HSE06 run on diamond cubic Si (space group Fd-3m), Al on Si's site next to interstitial C, charge 0, spin 1/2, about C2v symmetry, nucleus: Si with 4 Si at 2.33 to 2.36 Å, 3.24 Å from the atom with the most spin, mean of 4 alike finished: local spin population from Voronoi analysis = 0.034 electrons, s-projected spin magnetization within the atom's PAW sphere = 0.004 electrons, spin-up minus spin-down p occupation in the atom's PAW sphere = 0.012 electrons, Nd↑ − Nd↓ in the atom's PAW sphere = 0.001 electrons